Computed values

With HSE, we obtain for the O_N substitutional defect near the Al2O3/GaN(0001) interface (in the GaN, 0.9 Å away from interface 1 with Al2O3, gallium face (0001)) (remark: one site in one model; shallow levels aren't counted) a stable charge from the valence band maximum to the conduction band minimum of GaN of 1 e.